Sn2HfSiO6 (space group R3, No. 146), 2D sheet, number of layers: 1; optB88-vdW; calculated band gap 3.79 eV